Relaxed structures from a DFT study of these cases:
- an O dangling bond (backed by one Al and one H) with F in place of the O near the interface of amorphous Al2O3 on monolayer WSe2
- an O dangling bond (backed by one Al and one H) near the interface of amorphous Al2O3 on monolayer WSe2

They can include metastable forms and reference structures, such as a clean host or a free molecule. Learned potentials proposed many of the starting structures, and made any amorphous part.

A periodic cell (Al64FH7O99Se32W16), relaxed in r2SCAN+rVV10:
219
Lattice="13.1978 0 0 0 11.4296 0 0 0 19.3007" pbc="T T T"
Se 3.799 0.853 1.543
Se 2.141 3.695 1.546
Se 3.8 6.539 1.525
Se 7.107 6.554 1.548
Se 2.143 9.416 1.529
Se 5.453 9.426 1.523
Se 8.757 9.432 1.547
Se 0.508 0.848 1.561
Se 7.109 0.864 1.557
Se 10.408 0.865 1.584
Se 5.454 3.699 1.561
Se 8.742 3.722 1.6
Se 12.049 3.72 1.593
Se 0.485 6.553 1.559
Se 10.391 6.581 1.602
Se 12.045 9.432 1.551
W 0.509 2.757 3.232
W 3.793 2.755 3.222
W 7.098 2.756 3.245
W 2.154 5.601 3.209
W 5.448 5.612 3.215
W 3.804 8.45 3.179
W 0.496 8.466 3.207
W 7.095 8.469 3.197
W 10.401 8.49 3.234
W 2.159 11.32 3.209
W 5.451 11.327 3.207
W 8.745 11.328 3.229
W 12.067 11.326 3.232
W 10.4 2.772 3.255
W 8.739 5.623 3.255
W 12.046 5.616 3.252
Se 2.17 9.393 4.849
Se 0.527 0.847 4.879
Se 3.804 0.844 4.882
Se 7.09 0.842 4.896
Se 10.405 0.846 4.898
Se 2.156 3.712 4.899
Se 5.438 3.712 4.897
Se 8.74 3.713 4.924
Se 12.061 3.711 4.921
Se 0.512 6.563 4.884
Se 3.796 6.561 4.868
Se 7.079 6.584 4.891
Se 10.397 6.59 4.908
Se 5.433 9.412 4.854
Se 8.728 9.415 4.873
Se 12.063 9.426 4.894
H 1.502 8.009 7.098
H 1.771 11.175 7.139
H 9.59 6.237 7.42
O 12.384 0.6 7.686
H 7.485 8.519 7.706
O 7.003 9.361 7.782
O 9.749 10.273 7.761
O 1.532 10.541 7.827
O 1.446 2.218 7.918
O 9.501 5.434 7.94
Al 10.668 0.407 8.047
O 1.39 7.653 7.991
O 6.914 6.132 8.149
O 4.27 7.511 8.117
O 9.139 1.136 8.228
O 6.662 0.461 8.334
O 7.105 3.395 8.317
O 12.079 6.019 8.343
O 12.191 8.981 8.337
O 4.321 1.934 8.405
O 11.704 3.244 8.358
Al 8.073 10.883 8.37
Al 13.015 2.178 8.462
O 4.429 4.738 8.533
Al 5.365 8.94 8.494
O 4.264 10.306 8.615
Al 13.048 10.579 8.601
Al 5.409 3.298 8.696
Al 12.926 7.402 8.714
Al 10.967 4.752 8.83
Al 7.986 4.961 8.815
Al 5.406 6.308 8.894
Al 5.093 0.416 8.994
Al 2.781 7.336 9.047
Al 10.617 9.44 9.042
Al 2.65 2.013 9.088
Al 8.288 2.334 9.106
Al 2.493 10.284 9.383
O 9.349 3.699 9.536
O 11.395 11.025 9.649
O 5.979 8.027 9.836
O 2.341 5.853 9.86
O 9.81 8.2 9.884
O 2.739 0.482 10.035
O 0.767 10.088 10.04
O 8.398 10.47 10.111
O 13.196 1.722 10.235
Al 3.634 4.614 10.195
O 2.935 8.674 10.227
O 2.511 3.186 10.442
O 5.322 3.376 10.528
O 0.161 7.421 10.471
O 5.129 0.618 10.739
O 7.773 1.737 10.653
O 7.636 5.015 10.671
O 10.683 5.492 10.655
O 4.952 5.919 10.653
Al 1.041 5.968 11.127
Al 8.569 8.948 11.126
Al 11.992 0.708 11.152
Al 9.273 4.423 11.233
O 0.103 4.437 11.263
Al 10.739 7.24 11.28
Al 8.591 0.271 11.447
Al 0.025 9.197 11.389
Al 6.176 1.804 11.541
Al 0.945 2.776 11.527
Al 5.789 7.658 11.511
Al 6.053 4.742 11.586
Al 3.55 0.603 11.681
O 10.273 0.908 11.667
O 11.499 8.841 11.712
O 9.127 7.442 11.987
Al 3.033 8.662 12.018
O 6.945 8.913 12.045
O 10.471 3.458 12.168
Al 11.771 4.698 12.176
O 12.665 10.818 12.262
O 3.643 10.353 12.422
O 2.052 6.201 12.497
O 9.115 10.077 12.501
O 7.093 0.417 12.559
O 1.897 1.005 12.562
O 6.631 3.273 12.642
O 11.731 6.456 12.646
O 4.423 7.784 12.65
O 1.35 8.859 12.565
O 12.582 1.83 12.653
O 6.483 6.348 12.651
O 4.337 1.88 12.813
O 4.557 4.761 13.028
O 1.829 3.455 13.094
O 8.788 5.094 13.144
Al 10.884 9.997 13.072
Al 10.634 1.904 13.231
Al 8.146 6.735 13.171
Al 0.345 0.504 13.508
Al 7.435 9.651 13.619
Al 2.658 5.11 13.737
O 8.764 2.19 13.806
O 12.276 4.261 13.828
Al 5.045 6.455 13.814
Al 2.765 1.954 13.925
Al 5.221 3.203 13.915
Al 7.965 3.748 13.857
O 10.864 0.069 14.067
Al 7.531 0.992 14.142
Al 4.003 10.38 14.151
Al 11.878 7.069 14.269
Al 1.233 8.977 14.306
Al 0.535 3.545 14.425
O 7.962 8.026 14.373
O 11.033 8.68 14.374
O 5.636 9.958 14.639
O 0.536 10.547 14.73
O 3.619 6.188 14.848
O 7.984 10.882 14.81
O 3.385 0.458 14.886
O 6.177 1.808 14.938
O 0.99 1.858 14.897
O 6.607 4.309 14.856
O 2.932 9.104 14.862
O 11.025 2.309 14.989
O 3.708 3.208 14.968
O 0.271 7.641 14.956
O 1.437 4.93 15.069
Al 11.277 4.044 15.312
O 11.145 5.946 15.435
O 5.908 6.949 15.476
Al 10.709 0.641 15.753
O 9.509 4.182 15.977
Al 7.621 7.644 16.108
Al 10.632 8.946 16.116
O 12.843 3.616 16.263
Al 4.452 6.433 16.362
Al 5.826 10.153 16.419
O 9.058 1.203 16.489
O 9.983 10.466 16.535
O 12.291 0.522 16.596
Al 6.687 4.712 16.553
Al 9.72 5.938 16.596
O 9.492 7.701 16.561
Al 0.261 10.588 16.564
Al 8.301 10.92 16.566
Al 3.267 0.527 16.662
Al 6.13 1.773 16.714
Al 3.699 3.51 16.729
Al 3.086 8.968 16.681
Al 0.307 1.865 16.794
Al 0.927 4.816 16.759
Al 0.228 7.812 16.778
O 7.245 9.222 16.842
O 7.86 5.974 16.878
O 12.208 9.08 16.894
Al 9.013 2.834 17.039
O 4.936 4.809 17.004
O 1.398 9.155 17.023
O 4.13 10.391 16.983
O 6.658 0.163 17.092
O 1.57 0.477 17.099
O 4.387 1.884 17.174
O 7.215 3.115 17.256
O 2.154 3.757 17.393
O 3.788 7.601 17.377
O 0.269 6.252 17.476
H 11.703 5.74 18.002
O 10.751 5.483 18.067
O 10.207 3.066 18.303
H 10.662 4.466 18.291
F 13.091 2.283 18.407
H 10.964 2.484 18.464

A periodic cell (Al64FH7O99Se32W16), relaxed in r2SCAN+rVV10:
219
Lattice="13.1978 0 0 0 11.4296 0 0 0 19.3007" pbc="T T T"
Se 0.336 1.202 1.488
Se 3.648 1.194 1.478
Se 6.951 1.201 1.502
Se 1.987 4.039 1.491
Se 5.3 4.04 1.502
Se 11.891 4.05 1.546
Se 8.588 4.059 1.544
Se 0.325 6.893 1.497
Se 3.645 6.879 1.468
Se 6.948 6.89 1.497
Se 10.227 6.915 1.539
Se 1.988 9.756 1.46
Se 5.302 9.762 1.466
Se 8.594 9.765 1.5
Se 11.879 9.764 1.492
Se 10.241 1.181 1.564
W 1.998 0.238 3.132
W 5.293 0.235 3.149
W 1.996 5.946 3.149
W 0.338 8.809 3.141
W 3.649 8.795 3.118
W 8.573 0.23 3.186
W 11.914 0.226 3.176
W 0.351 3.097 3.181
W 3.64 3.092 3.162
W 6.939 3.092 3.188
W 10.241 3.106 3.211
W 5.289 5.949 3.163
W 8.58 5.957 3.202
W 11.885 5.954 3.193
W 6.935 8.804 3.15
W 10.241 8.823 3.183
Se 0.369 1.184 4.82
Se 3.639 1.179 4.817
Se 6.922 1.183 4.848
Se 5.28 4.047 4.842
Se 2.002 4.053 4.84
Se 0.355 6.912 4.82
Se 3.635 6.908 4.81
Se 6.919 6.917 4.843
Se 2.01 9.747 4.773
Se 5.276 9.754 4.806
Se 8.566 9.752 4.83
Se 11.909 9.758 4.838
Se 10.251 1.171 4.851
Se 8.577 4.046 4.872
Se 11.903 4.051 4.87
Se 10.238 6.921 4.859
H 1.537 7.678 7.055
H 1.827 11.103 7.175
H 9.637 6.154 7.428
O 12.408 0.489 7.67
H 7.514 8.356 7.776
O 7.047 9.211 7.818
O 9.79 10.17 7.782
O 1.579 10.454 7.845
O 1.498 2.07 7.877
O 9.551 5.345 7.939
O 1.439 7.551 8.009
Al 10.704 0.301 8.088
O 4.327 7.4 8.149
O 9.183 1.043 8.249
O 6.965 6.058 8.163
O 6.697 0.318 8.286
O 11.766 3.165 8.327
O 7.164 3.301 8.332
O 12.23 8.887 8.345
O 4.385 1.825 8.395
Al 13.06 2.073 8.413
O 12.126 5.931 8.35
Al 8.111 10.76 8.389
O 4.496 4.636 8.533
Al 5.414 8.823 8.55
O 4.306 10.185 8.636
Al 13.096 10.479 8.602
Al 5.468 3.192 8.716
Al 12.972 7.311 8.732
Al 11.016 4.66 8.834
Al 8.033 4.88 8.824
Al 5.463 6.205 8.937
Al 5.146 0.299 8.985
Al 2.705 1.887 9.052
Al 8.358 2.255 9.131
Al 2.833 7.226 9.068
Al 10.661 9.34 9.066
Al 2.539 10.165 9.403
O 9.416 3.623 9.55
O 11.439 10.936 9.662
O 2.379 5.736 9.857
O 6.013 7.915 9.903
O 9.849 8.113 9.92
O 2.797 0.374 10.028
O 0.809 9.989 10.046
O 8.438 10.381 10.135
O 0.036 1.637 10.194
Al 3.682 4.503 10.18
O 2.969 8.55 10.26
O 2.535 3.085 10.371
O 5.349 3.276 10.54
O 0.21 7.337 10.484
O 5.199 0.501 10.727
O 7.813 1.64 10.655
O 7.672 4.925 10.672
O 10.729 5.422 10.676
O 4.973 5.803 10.68
Al 12.039 0.638 11.146
Al 1.095 5.891 11.132
Al 8.612 8.874 11.175
O 0.141 4.37 11.282
Al 9.317 4.356 11.252
Al 10.778 7.168 11.314
Al 0.991 2.709 11.433
Al 0.076 9.11 11.404
Al 8.638 0.189 11.473
Al 6.205 1.706 11.563
Al 6.085 4.654 11.617
Al 5.835 7.57 11.591
Al 3.625 0.455 11.672
O 10.335 0.832 11.692
O 11.551 8.767 11.734
O 9.177 7.376 12.041
Al 3.079 8.498 12.065
O 6.993 8.838 12.095
O 10.526 3.367 12.167
Al 11.797 4.631 12.198
O 12.713 10.754 12.251
O 3.731 10.212 12.418
O 2.133 6.146 12.481
O 9.175 10.017 12.521
O 7.142 0.346 12.581
O 2.004 0.838 12.567
O 12.704 1.783 12.63
O 6.692 3.178 12.631
O 1.393 8.785 12.587
O 6.531 6.248 12.691
O 11.78 6.384 12.671
O 4.486 7.675 12.74
O 4.431 1.77 12.79
O 1.935 3.332 12.976
O 4.613 4.665 13.081
O 8.856 5.011 13.118
Al 10.935 9.945 13.093
Al 8.188 6.647 13.211
Al 10.686 1.833 13.264
Al 0.435 0.397 13.459
Al 2.754 5.032 13.714
Al 7.449 9.559 13.687
O 8.839 2.103 13.832
Al 8.037 3.658 13.827
Al 2.88 1.844 13.873
O 12.297 4.178 13.857
Al 5.297 3.123 13.958
Al 5.136 6.35 13.977
O 10.942 0.016 14.106
Al 7.578 0.92 14.164
Al 0.596 3.411 14.19
Al 4.074 10.277 14.151
Al 11.925 7.015 14.289
Al 1.286 8.913 14.33
O 7.97 7.931 14.422
O 11.085 8.63 14.391
O 5.705 9.859 14.669
O 0.557 10.474 14.735
O 1.037 1.764 14.792
O 6.697 4.213 14.809
O 8.048 10.814 14.834
O 3.455 0.366 14.877
O 6.211 1.728 14.941
O 1.422 4.762 14.941
O 3.629 6.11 14.882
O 2.984 9.032 14.866
O 11.158 2.241 15.01
O 3.72 3.104 14.974
O 0.322 7.573 14.964
Al 11.4 3.966 15.406
O 11.255 5.891 15.475
O 6.011 6.631 15.607
Al 10.788 0.616 15.806
O 9.645 4.131 15.985
Al 10.676 8.916 16.128
Al 7.656 7.547 16.174
Al 6.685 4.833 16.448
O 9.132 1.18 16.508
Al 0.51 1.754 16.54
O 12.962 3.506 16.469
Al 5.889 10.095 16.46
Al 9.814 5.89 16.621
Al 4.059 6.056 16.607
O 9.569 7.659 16.572
O 10.053 10.443 16.576
Al 0.31 10.492 16.583
Al 8.363 10.902 16.587
Al 3.335 0.445 16.656
O 12.391 0.526 16.686
Al 6.163 1.775 16.729
Al 1.018 4.878 16.655
Al 3.17 8.875 16.68
Al 3.649 3.451 16.767
Al 0.245 7.761 16.78
O 8.002 5.897 16.938
O 12.261 9.063 16.902
O 7.305 9.16 16.874
Al 9.001 2.836 17.022
O 5.049 4.584 17.021
O 1.464 9.034 17.015
O 4.19 10.321 16.992
O 6.712 0.137 17.092
O 1.617 0.285 17.05
O 4.415 1.814 17.193
F 2 2.643 17.192
O 7.251 3.115 17.193
O 2.698 4.936 17.203
O 0.179 6.192 17.44
O 3.95 7.569 17.383
H 11.823 5.713 17.959
O 10.854 5.495 18.105
O 10.151 3.093 18.311
H 10.736 4.511 18.354
H 10.352 2.408 18.956

A periodic cell (Al64FH7O99Se32W16), relaxed in HSE06+D3(BJ):
219
Lattice="13.1978 0 0 0 11.4296 0 0 0 19.3007" pbc="T T T"
Se 0.316 1.316 1.53
Se 3.634 1.31 1.519
Se 6.933 1.31 1.546
Se 1.97 4.152 1.534
Se 5.284 4.154 1.542
Se 0.308 7.006 1.542
Se 3.63 6.997 1.512
Se 6.932 7.003 1.542
Se 1.972 9.873 1.512
Se 5.286 9.875 1.514
Se 8.577 9.876 1.548
Se 11.861 9.875 1.537
Se 10.224 1.29 1.609
Se 8.571 4.168 1.584
Se 11.871 4.159 1.586
Se 10.212 7.022 1.578
W 5.275 0.349 3.18
W 8.557 0.342 3.217
W 11.896 0.338 3.207
W 1.981 0.363 3.161
W 0.331 3.208 3.209
W 3.625 3.206 3.189
W 6.921 3.203 3.214
W 10.223 3.215 3.239
W 1.981 6.059 3.176
W 5.273 6.061 3.192
W 8.564 6.067 3.229
W 11.867 6.063 3.221
W 0.319 8.924 3.175
W 3.635 8.91 3.153
W 6.918 8.916 3.184
W 10.223 8.931 3.214
Se 0.35 1.299 4.839
Se 3.622 1.296 4.833
Se 0.34 7.024 4.829
Se 3.62 7.021 4.825
Se 1.993 9.877 4.783
Se 5.262 9.869 4.826
Se 8.55 9.864 4.848
Se 6.904 1.296 4.864
Se 10.234 1.282 4.867
Se 1.985 4.164 4.853
Se 5.264 4.159 4.855
Se 8.558 4.154 4.882
Se 11.885 4.16 4.883
Se 6.903 7.025 4.857
Se 10.22 7.028 4.875
Se 11.889 9.869 4.854
H 1.462 7.367 7.008
H 1.955 10.492 7.072
H 9.644 6.095 7.419
O 12.447 0.42 7.711
H 7.528 8.287 7.817
O 9.817 10.124 7.809
O 1.499 2.08 7.904
O 9.55 5.293 7.932
O 7.063 9.135 7.866
O 1.636 10.265 7.948
O 1.414 7.383 7.971
Al 10.738 0.246 8.126
O 4.338 7.318 8.147
O 6.957 5.998 8.166
O 6.703 0.238 8.29
O 9.215 0.993 8.256
O 11.766 3.097 8.349
O 7.195 3.24 8.318
O 4.402 1.742 8.378
Al 13.076 2.024 8.447
O 12.109 5.871 8.352
O 12.253 8.837 8.385
Al 8.133 10.711 8.408
O 4.514 4.538 8.49
Al 5.431 8.729 8.581
Al 13.145 10.415 8.638
Al 5.496 3.103 8.691
Al 12.961 7.243 8.738
O 4.336 10.079 8.735
Al 11.009 4.598 8.83
Al 8.034 4.831 8.819
Al 5.46 6.119 8.949
Al 5.156 0.222 9.004
Al 2.718 1.8 9.037
Al 2.822 7.104 9.015
Al 8.398 2.218 9.125
Al 10.687 9.303 9.098
Al 2.579 10.045 9.531
O 9.43 3.598 9.556
O 11.455 10.892 9.694
O 2.362 5.606 9.804
O 6 7.811 9.932
O 9.869 8.081 9.943
O 2.825 0.306 10.019
Al 3.691 4.392 10.12
O 0.823 9.957 10.114
O 8.472 10.349 10.149
O 0.049 1.58 10.22
O 2.912 8.35 10.286
O 2.574 2.987 10.382
O 5.392 3.211 10.507
O 0.207 7.252 10.482
O 7.848 1.607 10.642
O 4.909 5.692 10.65
O 5.222 0.5 10.725
O 7.674 4.888 10.66
O 10.738 5.392 10.69
Al 1.082 5.784 11.054
Al 12.041 0.605 11.164
Al 8.657 8.862 11.197
O 0.162 4.294 11.303
Al 9.318 4.341 11.255
Al 10.793 7.137 11.331
Al 0.072 9.085 11.441
Al 8.658 0.165 11.475
Al 6.241 1.696 11.522
Al 1.053 2.588 11.475
Al 6.076 4.628 11.579
Al 5.834 7.64 11.63
Al 3.647 0.45 11.66
O 10.341 0.81 11.7
O 11.559 8.737 11.747
O 9.195 7.362 12.058
Al 2.876 7.906 12.064
O 7.017 8.86 12.086
O 10.514 3.354 12.176
Al 11.804 4.595 12.189
O 12.707 10.721 12.282
O 2.207 6.189 12.373
O 3.704 10.274 12.383
O 1.94 0.954 12.487
O 9.198 10.007 12.533
O 7.162 0.337 12.563
O 12.656 1.745 12.639
O 6.69 3.16 12.605
O 6.525 6.253 12.646
O 1.367 8.698 12.609
O 11.799 6.353 12.675
O 4.409 1.793 12.779
O 4.477 7.642 12.751
O 1.951 3.386 12.987
O 4.62 4.649 13.056
O 8.834 5 13.102
Al 10.953 9.945 13.1
Al 8.175 6.635 13.193
Al 10.7 1.821 13.263
Al 0.418 0.412 13.458
Al 2.795 4.991 13.693
Al 7.439 9.57 13.684
Al 2.879 1.849 13.848
O 8.835 2.104 13.836
Al 8.017 3.644 13.797
O 12.299 4.148 13.841
Al 5.287 3.099 13.918
Al 5.166 6.302 13.957
O 10.946 0.011 14.117
Al 7.575 0.922 14.139
Al 4.054 10.247 14.061
Al 0.614 3.452 14.221
Al 11.936 7.02 14.279
Al 1.294 8.941 14.333
O 7.944 7.921 14.397
O 11.097 8.629 14.389
O 5.699 9.866 14.62
O 0.573 10.5 14.723
O 3.439 0.356 14.825
O 1.054 1.784 14.765
O 6.68 4.221 14.768
O 3.645 6.095 14.834
O 8.041 10.825 14.824
O 6.209 1.733 14.908
O 3.708 3.12 14.947
O 1.414 4.857 14.884
O 2.984 9.029 14.858
O 11.15 2.24 15.012
O 0.322 7.6 14.963
Al 11.4 3.965 15.378
O 11.265 5.887 15.454
O 6.002 6.612 15.594
Al 10.795 0.621 15.807
O 9.668 4.137 15.986
Al 7.659 7.553 16.149
Al 10.683 8.925 16.117
O 13.011 3.524 16.39
Al 6.683 4.837 16.409
Al 5.896 10.115 16.397
O 9.153 1.185 16.53
Al 0.54 1.759 16.513
O 9.572 7.664 16.541
Al 3.348 0.442 16.595
Al 1.031 4.927 16.608
Al 9.82 5.897 16.592
Al 4.078 6.059 16.562
O 10.051 10.446 16.567
Al 0.323 10.511 16.568
Al 8.367 10.919 16.57
O 12.411 0.544 16.674
Al 6.166 1.784 16.69
Al 3.654 3.453 16.74
Al 3.178 8.887 16.655
Al 0.251 7.787 16.77
O 7.294 9.166 16.837
O 8.007 5.901 16.888
O 12.268 9.086 16.893
O 1.635 0.298 17.017
Al 9.008 2.848 17.012
O 5.053 4.582 16.999
O 1.47 9.057 17.001
O 4.205 10.327 16.957
O 6.716 0.149 17.057
O 4.419 1.814 17.143
O 7.255 3.121 17.145
O 2.706 4.939 17.147
F 2.008 2.649 17.195
O 3.929 7.561 17.343
O 0.191 6.216 17.422
H 11.807 5.735 17.956
O 10.842 5.532 18.099
O 10.101 3.144 18.338
H 10.705 4.561 18.361
H 10.273 2.476 19.003

A periodic cell (Al64FH7O99Se32W16), relaxed in HSE06+D3(BJ):
219
Lattice="13.1978 0 0 0 11.4296 0 0 0 19.3007" pbc="T T T"
Se 0.477 0.67 1.61
Se 3.776 0.672 1.607
Se 7.077 0.681 1.629
Se 10.372 0.685 1.644
Se 2.118 3.514 1.603
Se 5.428 3.515 1.63
Se 12.019 3.535 1.649
Se 0.457 6.367 1.613
Se 3.774 6.359 1.589
Se 7.077 6.371 1.616
Se 2.116 9.232 1.591
Se 5.424 9.243 1.596
Se 8.723 9.249 1.613
Se 12.015 9.247 1.606
Se 8.703 3.534 1.669
Se 10.357 6.39 1.661
W 0.466 8.28 3.25
W 3.773 8.267 3.234
W 0.482 2.576 3.272
W 3.763 2.573 3.272
W 7.067 2.57 3.306
W 10.37 2.591 3.303
W 2.124 5.42 3.254
W 5.418 5.43 3.269
W 8.707 5.437 3.305
W 12.019 5.432 3.293
W 7.067 8.284 3.255
W 10.372 8.305 3.275
W 2.129 11.139 3.25
W 5.421 11.143 3.265
W 8.716 11.144 3.283
W 12.038 11.143 3.271
Se 0.497 0.666 4.901
Se 3.769 0.662 4.917
Se 7.062 0.654 4.938
Se 10.382 0.667 4.926
Se 2.124 3.533 4.929
Se 5.404 3.53 4.936
Se 12.036 3.529 4.946
Se 0.483 6.38 4.915
Se 3.763 6.377 4.906
Se 7.051 6.397 4.929
Se 10.372 6.407 4.933
Se 2.132 9.215 4.882
Se 5.402 9.226 4.896
Se 8.707 9.228 4.912
Se 12.034 9.242 4.918
Se 8.714 3.531 4.964
H 1.501 8.115 7.116
H 1.762 11.198 7.13
H 9.578 6.277 7.432
O 12.377 0.661 7.698
H 7.478 8.586 7.715
O 6.994 9.419 7.802
O 9.745 10.312 7.771
O 1.526 10.581 7.829
O 1.44 2.263 7.928
Al 10.665 0.439 8.039
O 9.494 5.481 7.955
O 1.386 7.695 7.978
O 4.265 7.552 8.107
O 9.148 1.182 8.222
O 6.91 6.17 8.166
O 7.11 3.437 8.316
O 12.056 6.104 8.347
O 12.197 9.046 8.347
O 6.669 0.516 8.351
O 4.325 1.98 8.396
O 11.73 3.331 8.371
Al 8.076 10.935 8.384
Al 13.012 2.238 8.472
O 4.43 4.776 8.522
Al 5.351 8.982 8.489
O 4.267 10.356 8.608
Al 13.047 10.642 8.613
Al 5.415 3.342 8.691
Al 12.928 7.466 8.716
Al 10.971 4.82 8.835
Al 7.982 5 8.825
Al 5.4 6.352 8.895
Al 5.093 0.465 8.991
Al 2.776 7.386 9.036
Al 2.655 2.064 9.08
Al 8.295 2.379 9.099
Al 10.624 9.496 9.053
Al 2.496 10.338 9.378
O 9.351 3.745 9.539
O 11.397 11.079 9.65
O 2.34 5.904 9.844
O 5.95 8.066 9.829
O 9.831 8.253 9.894
O 2.752 0.534 10.022
O 0.774 10.151 10.043
O 8.427 10.516 10.113
O -0.001 1.776 10.237
Al 3.63 4.666 10.173
O 2.934 8.728 10.21
O 2.516 3.239 10.428
O 5.337 3.409 10.513
O 0.172 7.472 10.467
O 7.792 1.776 10.643
O 4.945 5.945 10.639
O 5.135 0.666 10.733
O 7.64 5.054 10.67
O 10.689 5.54 10.657
Al 1.05 6.016 11.121
Al 8.605 9 11.131
Al 12.001 0.763 11.156
Al 9.281 4.474 11.23
O 0.111 4.487 11.26
Al 10.756 7.289 11.281
Al 8.61 0.321 11.441
Al 0.036 9.248 11.381
Al 6.193 1.848 11.512
Al 0.952 2.827 11.518
Al 5.804 7.718 11.504
Al 6.049 4.782 11.566
Al 3.557 0.659 11.668
O 10.286 0.962 11.668
O 11.517 8.89 11.713
O 9.148 7.491 11.986
Al 3.045 8.721 11.998
O 6.973 8.961 12.022
O 10.476 3.512 12.169
Al 11.779 4.744 12.173
O 12.67 10.869 12.256
O 3.649 10.407 12.399
O 7.109 0.459 12.536
O 1.902 1.059 12.541
O 2.07 6.233 12.478
O 1.365 8.906 12.547
O 9.136 10.131 12.497
O 12.592 1.879 12.646
O 6.634 3.306 12.615
O 6.485 6.402 12.622
O 11.747 6.501 12.636
O 4.432 7.838 12.624
O 4.335 1.932 12.793
O 4.575 4.803 13.004
O 1.838 3.5 13.079
O 8.78 5.143 13.12
Al 8.143 6.784 13.146
Al 10.908 10.057 13.063
Al 10.645 1.956 13.226
Al 0.359 0.559 13.491
Al 7.453 9.708 13.593
Al 2.667 5.149 13.72
O 8.769 2.242 13.796
Al 7.961 3.79 13.813
O 12.288 4.302 13.819
Al 5.05 6.493 13.781
Al 2.773 2.006 13.898
Al 5.226 3.246 13.884
O 10.88 0.125 14.057
Al 7.533 1.046 14.112
Al 4.015 10.435 14.122
Al 11.888 7.128 14.25
O 7.966 8.079 14.342
Al 1.247 9.032 14.285
Al 0.547 3.588 14.411
O 11.05 8.738 14.358
O 5.651 10.019 14.597
O 0.55 10.599 14.701
O 3.401 0.511 14.85
O 6.617 4.354 14.815
O 3.633 6.229 14.818
O 2.947 9.16 14.827
O 7.991 10.943 14.786
O 1.005 1.905 14.876
O 6.181 1.858 14.903
O 3.717 3.261 14.94
O 0.281 7.7 14.925
O 11.035 2.36 14.979
O 1.445 4.976 15.044
Al 11.297 4.092 15.302
O 11.161 5.999 15.408
O 5.923 6.986 15.437
Al 10.725 0.695 15.74
O 9.545 4.238 15.973
Al 7.635 7.701 16.071
Al 10.649 9.003 16.094
O 12.871 3.655 16.251
Al 4.469 6.482 16.326
Al 5.848 10.218 16.368
O 9.085 1.257 16.491
Al 6.704 4.774 16.501
O 9.506 7.757 16.526
O 9.993 10.519 16.512
Al 0.283 10.636 16.529
Al 8.316 10.983 16.535
Al 3.286 0.579 16.618
O 12.309 0.567 16.579
Al 9.738 5.996 16.562
Al 3.106 9.023 16.641
Al 6.138 1.831 16.673
Al 3.724 3.574 16.697
Al 0.949 4.871 16.737
Al 0.239 7.866 16.742
Al 0.323 1.898 16.773
O 7.88 6.03 16.828
O 7.255 9.28 16.803
O 12.226 9.136 16.868
O 4.153 10.445 16.934
Al 9.013 2.896 17.015
O 4.964 4.866 16.967
O 1.416 9.199 16.979
O 6.673 0.224 17.054
O 1.594 0.51 17.051
O 4.397 1.939 17.136
O 7.218 3.173 17.205
O 3.812 7.66 17.329
O 2.214 3.888 17.387
O 0.269 6.307 17.438
H 11.738 5.809 17.948
O 10.784 5.571 18.037
O 10.138 3.166 18.32
H 10.678 4.585 18.29
F 0.044 2.309 18.399
H 10.755 2.509 18.646
